Calculated properties

* hexagonal GaAl₂C (space group P6₃/mmc, No. 194), Cd_{Al} defect, substituted fraction x = 1/36: HSE06 ΔE_sub 2.65 eV
* hexagonal La₄MnOSe₆ (space group P6₃mc, No. 186), Sb_{Se} defect (5-fold site), substituted fraction x = 1/12: MS-PBEl (remark: doubtful: it includes the strain energy of another functional's geometry) ΔE_sub 2.51 eV
* hexagonal ScTiNi (space group P6̄2m, No. 189), Hf_{Ti} defect, substituted fraction x = 1/9: HSE06 (remark: doubtful: it includes the strain energy of another functional's geometry) ΔE_sub 0.06 eV
* tetragonal CaRu₄Sn₆ (space group I4̄2m, No. 121), Ga_{Sn} defect (site 1 of 2), substituted fraction x = 1/18: r2SCAN+SOC (remark: doubtful: it includes the strain energy of another functional's geometry) ΔE_sub 0.50 eV
* ZrNbRu2 (space group P4/mmm), Ti substituting for Zr, 1 in 8: PET-OMat-S (machine-learned potential) ΔE_sub -0.12 eV
* half-Heusler TaCoSn (space group F-43m), Mo substituting for Ta, 1 in 8: PBEsol ΔE_sub 1.48 eV
* cubic RuO₂ (space group Pa3̄, No. 205), Pd_{Ru} defect, substituted fraction x = 1/8: HSE06 ΔE_sub 2.07 eV
* rhombohedral graphite (C), Se_{C} defect, substituted fraction x = 1/50: HSE06 (remark: doubtful: it includes the strain energy of another functional's geometry) ΔE_sub 5.36 eV
* L12 Pt₃Ag (space group Pm3̄m, No. 221), Re_{Ag} defect, substituted fraction x = 1/8: r2SCAN ΔE_sub -0.53 eV
* monoclinic TaNbAsP (space group Cc, No. 9), Pb_{As} defect (site 1 of 2), substituted fraction x = 1/8: r2SCAN+SOC (remark: doubtful: it includes the strain energy of another functional's geometry) ΔE_sub 3.36 eV
* cubic Li₂MgIr (space group P4̄3m, No. 215), Mn_{Mg} defect (next to 4 Ir, 4 Li and 6 Mg), substituted fraction x = 1/8: LDA (remark: doubtful: it includes the strain energy of another functional's geometry) ΔE_sub 1.14 eV
* VSb2Se4 (space group P-1), Ti substituting for V (site 1 of 2), 1 in 4: vdW-DF-C09 (remark: doubtful: it includes the strain energy of another functional's geometry) ΔE_sub -0.75 eV
* tetragonal NiCu₂Al₃ (space group P4/mmm, No. 123), Au_{Cu} defect, substituted fraction x = 1/8: MS-B86bl (remark: doubtful: it includes the strain energy of another functional's geometry) ΔE_sub -0.26 eV
* Mg4PbP2As2 (space group P4/mmm), Si substituting for As (4-fold site), 1 in 8: AM05 (remark: doubtful: it includes the strain energy of another functional's geometry) ΔE_sub 0.88 eV
* TiPt5P (space group P4/mmm), Cl substituting for P, 1 in 4: HSE06 ΔE_sub 4.43 eV
* hexagonal SrTa₄O₁₁ (space group P6₃22, No. 182), Si_{O} defect (site 3 of 3), substituted fraction x = 1/22: MACE-MPA-0 (machine-learned potential) ΔE_sub 7.64 eV
* monoclinic K₂Zn₃O₄ (space group C2/c, No. 15), F_{O} defect (site 1 of 2), substituted fraction x = 1/16: PBEsol ΔE_sub -0.03 eV
* monoclinic Al₄As₃Sb (space group Cm, No. 8), Ga_{Al} defect (site 3 of 6), substituted fraction x = 1/24: MACE-MPA-0+D3(BJ) (machine-learned potential) ΔE_sub 0.20 eV
* tetragonal ZnHfN₂ (space group I4̄2d, No. 122), S_{N} defect, substituted fraction x = 1/16: LDA (remark: doubtful: it includes the strain energy of another functional's geometry) ΔE_sub 1.53 eV
* tetragonal Mg₂Ga₅ (space group I4/mmm, No. 139), In_{Mg} defect, substituted fraction x = 1/12: LDA (remark: doubtful: it includes the strain energy of another functional's geometry) ΔE_sub 0.83 eV
* MgLaSn2 (space group I-42m), Au substituting for Mg, 1 in 8: r2SCAN ΔE_sub 0.20 eV
* Al4Hf2NbC6 (space group R-3m), Zr substituting for Hf, 1 in 8: BEEF-vdW (remark: doubtful: it includes the strain energy of another functional's geometry) ΔE_sub 0.15 eV
* Ti6Ga2C (space group P-62m), Ta substituting for Ti (14-fold site), 1 in 18: r2SCAN ΔE_sub 0.30 eV
* orthorhombic KH₂CoPO₅ (space group Pmn2₁, No. 31), As_{P} defect, substituted fraction x = 1/4: PBEsol ΔE_sub 3.88 eV